DFT results

According to r2SCAN+rVV10, monoclinic MnTaS$_{4}$ (C2/m) has a density of states at the Fermi energy of 0.29 per eV per atom.
According to HSE06, Sr2HgI4 (R-3m) has a theoretical energy gap of 4.06 eV.